Computed values

wurtzite AlN (P63mc), Si on Al's site next to Ti on Al's site, charge +1, spin 1/2, about C1 symmetry, nucleus: Al with 4 N at 1.87 to 1.95 Å, 3.17 Å from the atom with the most spin; r2SCAN on HSE06 geometries (remark: the sign means little, as η is near 1); ²⁷Al quadrupolar coupling constant 3.99 MHz
α-Al2O3 (R-3c), N on O's site next to Si on Al's site, charge +1, spin 1/2, about C1 symmetry, nucleus: Al with 5 O at 1.86 to 1.97 Å and 1 N at 1.93 Å, 1.93 Å from the atom with the most spin; PBEsol on HSE06 geometries; ²⁷Al quadrupolar coupling constant -3.19 MHz; net unpaired spin inside the atomic Voronoi polyhedron 0.001 electrons